{"compound": "Ta in the Σ = 5 (310) symmetric tilt boundary of fcc Cu, tilt axis [001]", "system": "solute coverage 1.24 atoms/nm²", "method": "PBEsol", "remark": "the same calculation in r2SCAN missed its lab check", "strongest-binding-site segregation energy, relative to the most stable site in bulk Cu (negative if bound) [eV]": -1.10}